rhombohedral Li$_{2}$CrO$_{4}$ (R$\bar{3}$), F dopant on an O site (site 3 of 4), site fraction 1/24 by HSE06 -> lattice constant a 13.98 Å, lattice constant c 9.346 Å, mean distance from the doped site to its nearest neighbour 1.829 Å, change in volume per atom 0.352 %
tetragonal Cu$_{2}$PSe$_{4}$ (I$\bar{4}$2m), (101) surface, 14.5 Å thin film by HSE06 -> theoretical band gap 0.00 eV
monoclinic Y$_{2}$PbTe$_{4}$ (C2/m), (001) surface, 6.8 Å thin film by PBEsol -> mean distance to the nearest neighbour 2.963 Å, distance between the film's outermost nuclei 4.774 Å, shortest distance between two atoms 2.904 Å
Sc2NiAg (P4/mmm), neutral Ag-on-Sc antisite, 32-atom cell, from the pure elements by r²SCAN -> formation energy 0.60 eV
Ca$_{2}$MnI$_{6}$, Te dopant on an I site in a sheet, site fraction 1/24 by r²SCAN -> substitution energy 2.05 eV
Ba5Ga (P4/mmm), (110) surface, 8.8 Å film by LDA -> work function 1.21 eV
ZrTa2WC4 (C2/m) by BEEF-vdW -> volume 11.4 Å³/atom
LaAgAl4Ge2 (R-3m), neutral Ge vacancy, 32-atom cell, from the pure elements by SevenNet-0 (machine-learned potential) -> formation energy 1.08 eV
orthorhombic Ta$_{6}$W$_{5}$Mo (Immm), neutral Ta-site vacancy (next to 2 Mo and 6 W), vs. pure elements, 24 atoms/cell by PET-OMAD-S (machine-learned potential) -> formation energy 4.79 eV
trigonal AgAlS$_{2}$ (P3m1), Te dopant on an Al site, 25% Te doping by PBEsol -> lattice constant a 3.630 Å, lattice constant c 6.688 Å, mean distance from the doped site to its 6 nearest neighbours 2.699 Å, change in volume per atom 6.769 %
rhombohedral KBr$_{3}$ (R$\bar{3}$m), Se dopant on a Br site (2-fold site), site fraction 1/24 by LDA -> net spin moment of the cell 1 μB, largest spin moment on one atom 0.862 μB
tetragonal Cu$_{2}$PdGeSe$_{4}$ (I$\bar{4}$2m), Sb dopant on a Se site, site fraction 1/16 by r²SCAN -> substitution energy 0.56 eV
orthorhombic Pb$_{3}$Zr$_{2}$TiO$_{9}$ (Amm2), Ta dopant on a Zr site, site fraction 1/4 by r²SCAN -> lattice constant a 12.50 Å, lattice constant b 5.740 Å, lattice constant c 5.753 Å, mean distance from the doped site to its 6 nearest neighbours 2.007 Å, change in volume per atom -2.554 %
rhombohedral CdHg$_{4}$Se$_{2}$Te$_{3}$ (R3m), (11$\bar{2}$0) surface, 6.8 Å thin film by PBEsol -> electron affinity 4.31 eV
Hf10Pd5Pt (Cmmm), close pair by r²SCAN -> density of states within about 0.4 eV of the Fermi level 0.698 states/eV per atom, interaction energy of the pair (negative for attraction) 0.067 eV
Cd4ZnSe3STe (C2) by r²SCAN -> lattice constant a 6.072 Å, lattice constant b 30.35 Å, lattice constant c 4.305 Å, density 5.409 g/cm³, mean distance to the nearest neighbour 2.597 Å, mean distance from S to its 4 nearest neighbours 2.495 Å
Cu4O3 (I41/amd), Mo substituting for Cu (2-fold site), 1 in 16 by PBEsol (remark: doubtful: the cell isn't fully relaxed) -> density of states within about 0.4 eV of the Fermi level 0.520 states/eV per atom, spin polarisation near the Fermi level -3.17 %, net spin moment of the cell 2.325 μB, largest spin moment on one atom 0.850 μB
trigonal Nb$_{12}$Ga$_{6}$BC$_{5}$ (P$\bar{3}$1m) by SevenNet-l3i5 (machine-learned potential) -> shear modulus (Hill average) 67.01 GPa, Young's modulus (Hill average) 177.8 GPa, highest zone-centre vibration of the computed cell 616.3 cm⁻¹, energy of mixing from Nb2GaC and Nb2GaB in the P63/mmc structure -1.425 meV/atom, Poisson's ratio (Hill average) 0.327, longitudinal speed of sound in a polycrystal 5.901 km/s
MnAl5 (P6322) by HSEsol -> theoretical band gap 0.00 eV
rhombohedral BaNi$_{3}$ (R$\bar{3}$m), (11$\bar{2}$0) surface, 10.2 Å thin film by v2-sregTM -> work function 3.04 eV
monoclinic ZrPtSe$_{4}$ (C2/m), P dopant on a Se site (next to 3 Pt), site fraction 1/24 by r²SCAN (remark: doubtful: it includes the strain energy of another functional's geometry) -> substitution energy 0.72 eV
monoclinic NbCr$_{2}$Se$_{6}$ (C2/m) by PBEsol+DMFT -> largest lasting moment of a d shell in the paramagnet 2.912 μB, largest instantaneous moment of a d shell 3.209 μB
Al4P3As (Amm2), neutral P vacancy (site 2 of 4), 32-atom cell by v2-sregTM (remark: doubtful) -> net spin moment of the cell 0.325 μB, largest spin moment on one atom 0.033 μB
rhombohedral Ag$_{5}$Cu$_{4}$ (R3), Au dopant on an Ag site (site 1 of 3), 20% Au doping by vdW-DF-C09 -> density of states within about 0.4 eV of the Fermi level 0.279 states/eV per atom
antiperovskite Co$_{3}$PdN, neutral Co-on-Pd antisite defect, periodic cell with 35 atoms by PBEsol -> density of states within about 0.4 eV of the Fermi level 1.086 states/eV per atom, spin polarisation near the Fermi level -59.70 %, net spin moment of the cell 35.88 μB, largest spin moment on one atom 1.999 μB
Ag5In2Sn (Pmmm) by MS0 (remark: doubtful: it includes the strain energy of another functional's geometry) -> formation energy -0.02 eV/atom
K3MnH5 (I4/mcm, No. 140), neutral Va_K defect (10-fold site), 36-atom supercell, referenced to the pure elements by PBEsol (remark: not the ground state) -> formation energy 2.16 eV
tetragonal HfO$_{2}$ (P4$_{2}$/nmc), Co dopant on a Hf site, 25% Co doping by r2SCAN+rVV10 -> net spin moment of the cell 5 μB, largest spin moment on one atom 3.239 μB
Na2CaGeCl6 (R3), Br substituting for Cl (site 1 of 2), 1 in 24 by HSE06 -> theoretical widest gap near the Fermi level 4.936 eV, theoretical gap between filled and empty levels 4.936 eV
tetragonal SrPt$_{2}$GaGe (P4/nmm), (100) surface, 6.5 Å thin film by TM (remark: doubtful: it includes the strain energy of another functional's geometry) -> surface energy 1.11 J/m2
cubic La$_{4}$SeS$_{3}$ (Pm$\bar{3}$m) by r²SCAN -> formation energy -2.40 eV/atom
FeSi-type RuGe, Cl dopant on a Ge site, site fraction 1/16 by SOGGA (remark: doubtful) -> net spin moment of the cell 0.319 μB, largest spin moment on one atom 0.047 μB